{"compound": "cubic MoVF6Cl2", "space_group": "Fm-3m", "method": "LAK", "remark": "not the ground state", "electronic DOS in a window of about ±0.2 eV centered on the Fermi energy [states/eV per atom]": 1.453, "near-EF spin polarization [%]": 15.58, "largest on-site spin moment [Bohr magnetons]": 2.304}
{"compound": "rhombohedral V2Ag4GaSi", "space_group": "R-3m", "method": "PBE", "electronic DOS in a window of about ±0.2 eV centered on the Fermi energy [states/eV per atom]": 0.927, "near-EF spin polarization [%]": 64.80, "largest on-site spin moment [Bohr magnetons]": 2.120}
{"compound": "K2NiF4-type Sr2RuO4", "system": "under biaxial strain of -2.25% in the (001) plane", "method": "PBEsol", "electronic DOS in a window of about ±0.2 eV centered on the Fermi energy [states/eV per atom]": 0.404, "total energy per atom referenced to zero strain [meV/atom]": 17.36, "mean in-plane stress (negative in compression) [GPa]": -9.670}
{"compound": "trigonal MnNbP2", "space_group": "P-3m1", "system": "under 1.5 GPa pressure", "method": "rSCAN", "electronic DOS in a window of about ±0.2 eV centered on the Fermi energy [states/eV per atom]": 0.538, "mean magnitude of the group velocity on the Fermi surface [10⁵ m/s]": 3.700, "near-EF spin polarization [%]": -29.04, "largest on-site spin moment [Bohr magnetons]": 2.642}
{"compound": "hexagonal SiGe", "space_group": "P63/mmc", "method": "r²SCAN", "electronic DOS in a window of about ±0.2 eV centered on the Fermi energy [states/eV per atom]": 0.340, "mean magnitude of the group velocity on the Fermi surface [10⁵ m/s]": 11.62, "G_VRH [GPa]": 33.67, "Young's modulus (Voigt–Reuss–Hill average) [GPa]": 88.82, "energy relative to the P-6m2 phase [meV/atom]": 431.4, "Poisson's ratio (Voigt–Reuss–Hill average)": 0.319}
{"compound": "hexagonal TiMoTe4", "space_group": "P-6m2", "system": "under biaxial strain of -1.2% in the (0001) plane", "method": "LDA", "electronic DOS in a window of about ±0.2 eV centered on the Fermi energy [states/eV per atom]": 0.398, "total energy per atom referenced to zero strain [meV/atom]": 2.245, "mean in-plane stress (negative in compression) [GPa]": -1.244}
{"compound": "monoclinic PtNi3Si4", "space_group": "Pm", "system": "under biaxial strain of +1% in the (001) plane", "method": "PBEsol", "electronic DOS in a window of about ±0.2 eV centered on the Fermi energy [states/eV per atom]": 0.277, "total energy per atom referenced to zero strain [meV/atom]": 2.252, "mean in-plane stress (negative in compression) [GPa]": 2.812}
{"compound": "trigonal VReSTe3", "space_group": "P3m1", "system": "under 1 GPa pressure", "method": "rVV10", "electronic DOS in a window of about ±0.2 eV centered on the Fermi energy [states/eV per atom]": 0.995}
{"compound": "tetragonal HgMgSeTe", "space_group": "P4/mmm", "method": "PBE", "electronic DOS in a window of about ±0.2 eV centered on the Fermi energy [states/eV per atom]": 0.264, "mean magnitude of the group velocity on the Fermi surface [10⁵ m/s]": 7.541}
{"compound": "trigonal Hf2Nb", "space_group": "P-3m1", "method": "SCAN", "electronic DOS in a window of about ±0.2 eV centered on the Fermi energy [states/eV per atom]": 0.857}
{"compound": "ZrSnSe4", "system": "free-standing 2D crystal", "method": "MS2", "electronic DOS in a window of about ±0.2 eV centered on the Fermi energy [states/eV per atom]": 0.161}
{"compound": "orthorhombic V2TaMoSi4", "space_group": "Pmm2", "method": "AM05", "electronic DOS in a window of about ±0.2 eV centered on the Fermi energy [states/eV per atom]": 0.618}
{"compound": "tetragonal NaFeAs", "space_group": "P4/nmm", "system": "under uniaxial strain of -2% in the [001] direction", "method": "PBE", "remark": "doubtful", "electronic DOS in a window of about ±0.2 eV centered on the Fermi energy [states/eV per atom]": 0.496, "total energy per atom referenced to zero strain [meV/atom]": 1.138, "uniaxial stress σ (positive in tension) [GPa]": -0.965}
{"compound": "TiSSe", "system": "free-standing 2D crystal", "method": "PBE", "electronic DOS in a window of about ±0.2 eV centered on the Fermi energy [states/eV per atom]": 0.234}
{"compound": "ZrCl3", "space_group": "P63/mcm", "system": "+1.6% biaxial strain in the (0001) plane, other dimensions held", "method": "rev-vdW-DF2", "remark": "doubtful: the k-points may have missed a band edge, or a crossing of bands", "electronic DOS in a window of about ±0.2 eV centered on the Fermi energy [states/eV per atom]": 0.260}
{"compound": "rhombohedral AlIn", "space_group": "R-3m", "method": "r²SCAN", "electronic DOS in a window of about ±0.2 eV centered on the Fermi energy [states/eV per atom]": 0.410, "mean magnitude of the group velocity on the Fermi surface [10⁵ m/s]": 14.42, "G_VRH [GPa]": 4.93, "Young's modulus (Voigt–Reuss–Hill average) [GPa]": 14.35, "Poisson's ratio (Voigt–Reuss–Hill average)": 0.454, "polycrystalline P-wave velocity [km s⁻¹]": 3.260}
{"compound": "orthorhombic CoPtCu2", "space_group": "Pmmm", "method": "revPBE", "electronic DOS in a window of about ±0.2 eV centered on the Fermi energy [states/eV per atom]": 1.061, "mean magnitude of the group velocity on the Fermi surface [10⁵ m/s]": 2.632, "near-EF spin polarization [%]": -72.16, "largest on-site spin moment [Bohr magnetons]": 1.832}
{"compound": "A15 V3Si", "method": "PBEsol", "electronic DOS in a window of about ±0.2 eV centered on the Fermi energy [states/eV per atom]": 1.511}
{"compound": "PtPdTe2S2", "space_group": "Pm", "system": "+1.6% biaxial strain in the (001) plane", "method": "LDA", "electronic DOS in a window of about ±0.2 eV centered on the Fermi energy [states/eV per atom]": 0.371}
{"compound": "Ti2V2Si3Ge", "space_group": "Pmm2", "system": "+3% uniaxial strain along [001]", "method": "PBE", "electronic DOS in a window of about ±0.2 eV centered on the Fermi energy [states/eV per atom]": 0.670}
{"compound": "trigonal AuScAsCl", "space_group": "P3m1", "method": "PBE+rVV10L", "electronic DOS in a window of about ±0.2 eV centered on the Fermi energy [states/eV per atom]": 0.821}
{"compound": "orthorhombic HfTiSi4", "space_group": "F222", "system": "under 2.5 GPa pressure", "method": "PBEsol", "electronic DOS in a window of about ±0.2 eV centered on the Fermi energy [states/eV per atom]": 0.347}
{"compound": "trigonal Mn2Co5Pt3", "space_group": "P3m1", "method": "PBEsol", "remark": "doubtful", "electronic DOS in a window of about ±0.2 eV centered on the Fermi energy [states/eV per atom]": 1.115, "near-EF spin polarization [%]": -13.10, "largest on-site spin moment [Bohr magnetons]": 1.763}
{"compound": "tetragonal NaSb", "space_group": "P4/mmm", "method": "PBE", "electronic DOS in a window of about ±0.2 eV centered on the Fermi energy [states/eV per atom]": 0.304, "mean magnitude of the group velocity on the Fermi surface [10⁵ m/s]": 11.73}
{"compound": "orthorhombic MgYLuGe2", "space_group": "Cmmm", "method": "PBE", "electronic DOS in a window of about ±0.2 eV centered on the Fermi energy [states/eV per atom]": 0.268}
{"compound": "hexagonal CrNiSb", "space_group": "P-62m", "system": "+1% biaxial strain in (0001), no Poisson relaxation", "method": "PBEsol", "remark": "doubtful", "electronic DOS in a window of about ±0.2 eV centered on the Fermi energy [states/eV per atom]": 0.423, "near-EF spin polarization [%]": 4.98}
{"compound": "VWN2", "space_group": "Imm2", "system": "+2.4% uniaxial strain along [001]", "method": "PBEsol", "electronic DOS in a window of about ±0.2 eV centered on the Fermi energy [states/eV per atom]": 0.535, "mean magnitude of the group velocity on the Fermi surface [10⁵ m/s]": 3.743}
{"compound": "NbWS2Se2", "system": "free-standing 2D crystal, +0.75% equibiaxial in-plane strain", "method": "r²SCAN+rVV10", "electronic DOS in a window of about ±0.2 eV centered on the Fermi energy [states/eV per atom]": 0.536}
{"compound": "trigonal RuCoNiSi6", "space_group": "P3m1", "method": "r²SCAN", "electronic DOS in a window of about ±0.2 eV centered on the Fermi energy [states/eV per atom]": 0.328}
{"compound": "monoclinic MoRh5", "space_group": "Cm", "method": "PBE", "electronic DOS in a window of about ±0.2 eV centered on the Fermi energy [states/eV per atom]": 1.073}
{"compound": "Ge3C", "space_group": "P3m1", "system": "-2.4% uniaxial strain along [11-20]", "method": "GFN1-xTB (tight binding)", "electronic DOS in a window of about ±0.2 eV centered on the Fermi energy [states/eV per atom]": 0.110, "total energy per atom referenced to zero strain [meV/atom]": 2.926, "uniaxial stress σ (positive in tension) [GPa]": -1.633}
{"compound": "orthorhombic Ti3ZrN2", "space_group": "Amm2", "system": "under 15 GPa pressure", "method": "PBEsol", "electronic DOS in a window of about ±0.2 eV centered on the Fermi energy [states/eV per atom]": 0.473}